DFT results

## B2AlP2As in P3m1, No. 156
MS2 results
hole mass (harmonic mean over directions): 0.375 m_e